Calculated properties

We ran QSGW with the vertex on marcasite-type osmium diantimonide (structure relaxed at the r²SCAN level) and found that its theoretical least direct gap is 1.09 eV.
When chalcopyrite AgInS2 (I-42d) is calculated with PBE0, the theoretical band gap is 2.17 eV. When it is measured, the band gap is 1.87 eV (tetragonal chalcopyrite).